Relaxed structures from a DFT study of one NO molecule on free-standing graphene with a six-atom hole (one ring) whose 6 rim atoms each carry one H

They can include metastable forms, forms that only their symmetry keeps from distorting, and reference structures, such as a clean host or a free molecule. Many lattices were held, and may come from another functional. Learned potentials proposed many of the starting structures, and made any amorphous part.

A sheet (66 C, 6 H, 1 N and 1 O atoms, net moment 1 μB), relaxed in r2SCAN+rVV10:
74
Lattice="14.7365 0 0 -7.3683 12.7622 0 0 0 14" pbc="T T F"
H 1.606 0.915 5.681
C 2.53 1.453 5.821
H 0.015 1.825 5.793
C 3.713 0.727 5.902
C 2.491 2.841 5.881
C 0.02 2.9 5.872
C 1.24 3.562 5.891
C -3.658 12.047 5.946
C 6.168 0.715 6.01
C 4.94 1.428 5.969
C 7.391 1.423 6.04
C 4.936 2.844 5.985
C 7.39 2.846 6.041
C 12.29 2.839 6.015
C -1.197 3.562 5.957
C 3.712 3.555 5.964
C 6.166 3.554 6.028
C 11.068 3.555 6.031
C -1.205 4.977 5.993
C 1.25 4.977 5.966
C 3.708 4.975 6.009
C 11.073 4.975 6.03
C -2.437 5.684 6.023
C 0.022 5.681 5.993
C 2.481 5.683 6.008
C 9.848 5.681 6.048
C -2.436 7.097 6.034
C 0.022 7.102 6.026
C -3.66 7.802 6.046
C -1.203 7.808 6.034
C 1.247 7.808 6.048
C -3.656 9.223 6.035
C -1.201 9.221 6.034
C -4.877 9.939 6.042
C -2.432 9.933 6.019
C 0.023 9.93 6.048
C -4.843 11.325 5.986
C -2.428 11.347 5.99
C 0.023 11.353 6.044
H -5.775 11.866 5.984
C -1.2 12.061 6.01
C 8.614 0.716 6.066
C 11.073 0.73 6.104
H 13.191 0.917 6.104
C 9.842 1.429 6.074
C 12.256 1.453 6.074
C 9.845 2.844 6.053
C 8.613 3.555 6.051
C 6.165 4.968 6.051
C 8.615 4.969 6.055
C 4.932 5.68 6.052
C 7.39 5.674 6.067
C 2.48 7.096 6.05
C 4.931 7.093 6.089
C 7.39 7.095 6.09
C 9.85 7.094 6.056
C 3.704 7.801 6.089
C 6.163 7.799 6.113
C 8.617 7.8 6.082
C 1.246 9.221 6.067
C 3.7 9.221 6.121
C 8.609 9.216 6.096
C 2.476 9.932 6.101
C 2.473 11.347 6.106
C 3.703 12.047 6.141
C 1.245 12.061 6.072
C 6.172 9.214 6.154
C 4.92 9.937 6.165
C 7.391 9.877 6.153
H 7.392 10.955 6.191
C 4.885 11.323 6.189
H 5.816 11.863 6.239
N 1.529 0.823 8.308
O 0.405 1.131 8.319

A sheet (66 C, 6 H, 1 N and 1 O atoms, net moment 1 μB), relaxed in r2SCAN+rVV10:
74
Lattice="14.7365 0 0 -7.3683 12.7622 0 0 0 14" pbc="T T F"
H 1.667 0.92 5.973
O 13.275 0.996 6.024
N -0.166 1.465 6.308
C 2.551 1.45 6.258
H -5.785 11.879 6.347
C 3.728 0.732 6.389
C 2.468 2.827 6.434
C -4.855 11.335 6.416
C -3.661 12.051 6.414
C -0.056 2.865 6.517
C 1.195 3.52 6.501
C -4.902 9.952 6.534
C -2.439 11.351 6.525
C 6.164 0.717 6.639
C 4.942 1.43 6.56
C 4.919 2.844 6.617
C 3.687 3.548 6.585
C 1.209 4.949 6.602
C -0.006 5.681 6.627
C -0.002 7.101 6.648
C -1.227 7.813 6.643
C -3.681 9.235 6.582
C -1.222 9.226 6.625
C 8.581 9.231 6.636
C -2.45 9.937 6.572
H 7.345 10.966 6.636
C -1.211 12.062 6.605
C 7.383 1.424 6.737
C -1.257 3.586 6.683
C 6.148 3.554 6.716
C -1.24 4.998 6.659
C 3.679 4.964 6.667
C 6.141 4.969 6.749
C -2.467 5.702 6.708
C 2.444 5.662 6.65
C 4.906 5.674 6.734
C -2.463 7.115 6.667
C 2.448 7.083 6.695
C 9.822 7.109 6.698
C -3.686 7.818 6.654
C 1.223 7.804 6.679
C 8.591 7.814 6.701
C 1.224 9.22 6.707
C 0.003 9.932 6.663
C 7.359 9.888 6.694
C 0.005 11.352 6.674
C 8.606 0.714 6.79
C 7.372 2.847 6.763
C 8.601 3.555 6.82
C 8.593 4.978 6.789
C 11.045 4.999 6.771
C 7.369 5.679 6.77
C 9.82 5.698 6.758
C 4.904 7.089 6.769
C 7.366 7.102 6.754
C 3.674 7.794 6.751
C 6.136 7.8 6.783
C 3.672 9.214 6.8
C 6.147 9.217 6.801
C 2.452 9.929 6.779
C 2.448 11.345 6.818
C 1.231 12.061 6.759
C 11.044 0.71 6.933
C 9.842 1.422 6.87
C 9.821 2.854 6.88
C 12.26 2.91 6.89
C 11.048 3.581 6.871
C 4.894 9.935 6.881
C 3.678 12.054 6.929
C 4.864 11.313 7.004
H 0.194 0.934 7.109
C 12.337 1.442 7.058
H 5.79 11.851 7.113
H 12.811 1.185 8.027

A sheet (66 C, 6 H, 1 N and 1 O atoms, net moment 1 μB), relaxed in r2SCAN+rVV10:
74
Lattice="14.7365 0 0 -7.3683 12.7622 0 0 0 14" pbc="T T F"
H 7.385 10.937 5.675
C 7.382 9.866 5.807
H 5.802 11.858 5.771
C 6.151 7.792 5.947
C 3.689 9.214 5.945
C 6.16 9.206 5.865
C 8.601 9.204 5.884
C -4.887 9.928 5.927
C 4.91 9.929 5.872
C 4.873 11.317 5.851
C 3.691 12.04 5.934
C 6.156 0.708 6.03
C 8.602 0.708 6.003
C 11.06 0.722 5.993
C 7.379 1.416 6.021
C 9.83 1.422 6.008
C 7.379 2.839 6.031
C 9.834 2.836 6.033
C 6.155 3.548 6.046
C 8.602 3.548 6.03
C 6.154 4.961 6.032
C 8.605 4.961 6.022
C 11.062 4.967 6.05
C 4.921 5.673 6.035
C 7.379 5.667 6.009
C 9.838 5.672 6.022
C -2.446 7.088 6.025
C 0.011 7.095 6.049
C 2.469 7.089 6.032
C 4.92 7.086 5.992
C 7.379 7.088 5.967
C 9.84 7.085 5.991
C -3.67 7.793 5.989
C -1.213 7.8 6.027
C 1.236 7.801 6.028
C 3.693 7.794 5.989
C 8.608 7.792 5.95
C -3.666 9.213 5.968
C -1.212 9.214 6.01
C 1.235 9.214 6.002
C -2.443 9.924 5.995
C 0.011 9.922 6.007
C 2.466 9.925 5.969
C -4.855 11.315 5.969
C -2.441 11.339 6.011
C 0.011 11.346 6.006
C 2.462 11.34 5.967
H -5.79 11.852 5.97
C -3.672 12.038 6.023
C -1.212 12.053 6.019
C 1.234 12.054 5.996
C 3.697 0.721 6.081
H 13.175 0.902 6.084
C 2.515 1.445 6.147
C 4.928 1.421 6.061
C 12.243 1.444 6.056
C 2.481 2.831 6.148
C 4.924 2.837 6.072
C 12.278 2.83 6.091
C 3.701 3.547 6.1
C 11.057 3.546 6.058
C -1.208 3.554 6.134
C -1.216 4.969 6.094
C 1.238 4.97 6.11
C 3.697 4.968 6.074
C -2.448 5.676 6.056
C 0.011 5.674 6.088
C 2.47 5.676 6.075
H 1.583 0.905 6.193
H 0.008 1.816 6.246
C 0.01 2.893 6.189
C 1.229 3.555 6.161
O 6.757 11.987 8.219
N 7.449 11.056 8.325
